{"formula": "tetragonal Ga2AuPdLa", "sg": "P4/nmm", "xc": "DFT-r2SCAN", "density of states at the Fermi energy including spin-orbit interaction [per eV per atom]": 0.51}
{"formula": "triclinic C28H32N2Si2", "sg": "P-1", "xc": "r²SCAN+rVV10", "electron effective mass m* [m₀]": 2.00}
{"formula": "monoclinic GaBa2Sb2", "sg": "C2/m", "xc": "r²SCAN+rVV10", "volume per atom [Å³/atom]": 34.8}
{"formula": "monoclinic Fe3Mn4Zr2C3", "sg": "C2/c", "xc": "DFT-r2SCAN", "volume per atom [Å³/atom]": 11.9}
{"formula": "triclinic C11H15N3O3S", "sg": "P-1", "xc": "r²SCAN+rVV10 shifted to the HSE06 gap", "refractive index at 25° from [001] at a wavelength of 589 nm": 1.65, "n (λ = 589 nm, E at 54° to a)": 1.78, "n (λ = 589 nm, E at 44° to a)": 2.05}
{"formula": "YGe2", "sg": "Cmmm", "xc": "DFT-r2SCAN", "nearest-neighbour spacing d(Ge–Ge) [angstrom]": 2.50, "Y–Ge nearest-neighbor distance [angstrom]": 2.98}
{"formula": "orthorhombic La3NBr6", "sg": "Pbca", "xc": "r²SCAN+rVV10", "formation energy [eV/atom]": -2.27}
{"formula": "double perovskite OsFeCa2O6", "sg": "P2_1/c", "xc": "r²SCAN+U", "ratio of bulk to shear moduli (K/G)": 2.12, "longitudinal speed of sound [km/s]": 6.89, "shear-wave speed c_s [km/s]": 3.71, "mean sound velocity v_m [km/s]": 4.14, "Debye temperature (Θ_D) [K]": 548, "minimum lattice thermal conductivity κ_min [W/m-K]": 1.6}
{"formula": "tetragonal Ga3Au4", "sg": "I4/mmm", "xc": "DFT-r2SCAN", "5d-projected electron count per Au site in the occupied bands": 9.6, "mean energy of the filled gold 5d states measured from the Fermi level [eV]": -4.96, "4s-projected electron count per Ga site in the occupied bands": 1.3, "mean energy of the filled gallium 4s states measured from the Fermi level [eV]": -6.32, "4p-projected electron count per Ga site in the occupied bands": 2.2, "mean energy of the filled gallium 4p states measured from the Fermi level [eV]": -4.32}
{"formula": "Y3Mg3Au2Zn", "sg": "P-62m", "xc": "DFT-r2SCAN", "average Bader volume of Y [Å^3]": 17.5, "average Bader volume of Mg [Å^3]": 8.7, "average Bader volume of Au [Å^3]": 41.2, "average Bader volume of Zn [Å^3]": 42.4}
{"formula": "tetragonal SnAuCu", "sg": "I4/mmm", "case": "119Sn Mössbauer spectrum", "xc": "DFT-r2SCAN", "isomer shift at Sn nuclei (CaSnO3 or SnO2 standard) [mm/s]": 2.08, "Sn quadrupole splitting [mm/s]": 0.63, "V_zz at the Sn nucleus [×10²¹ V/m²]": -7.59, "electric field gradient asymmetry η at the tin nucleus": 0.00}
{"formula": "tetragonal NpLi2NaO4", "sg": "I-4m2", "xc": "r²SCAN+U", "total magnetic moment per atom [Bohr magnetons per atom]": 0.00}
{"formula": "LiNdP4N8", "sg": "Pnma", "xc": "DFT-r2SCAN", "P–N nearest-neighbor distance [angstrom]": 1.60, "Li–N nearest-neighbor distance [angstrom]": 1.99, "Nd–N nearest-neighbor distance [angstrom]": 2.49}
{"formula": "rhombohedral Zn2Pd3Li3", "sg": "R3m", "xc": "DFT-r2SCAN", "real part of the dielectric function at 633 nm": -8.9, "ε″(633 nm)": 11}
{"formula": "triclinic C10H8F5O4Re", "sg": "P-1", "xc": "r²SCAN+rVV10", "energy above hull (E_hull) [meV/atom]": 353, "cohesive energy per atom [eV/atom]": 4.93, "calculated density [g/cm^3]": 2.82, "E_form (SOC) [eV/atom]": -0.651}
{"formula": "ZnCl2·3H2O", "sg": "P-1", "xc": "r²SCAN+rVV10", "O–H nearest-neighbor distance [angstrom]": 0.97, "Zn–O nearest-neighbor distance [angstrom]": 2.04, "H–Cl nearest-neighbor distance [angstrom]": 2.21, "Zn–Cl nearest-neighbor distance [angstrom]": 2.24}